Simulation summary

LDA gives 2H-Si an energy relative to the diamond structure of 10.66 meV/atom.